Computed values

AgCuF$_{6}$ (P312, trigonal), shear strain of +2.4% between the [11$\bar{2}$0] and [1$\bar{1}$00] directions by SCAN+rVV10 → net magnetic moment μ 0.0 μB/atom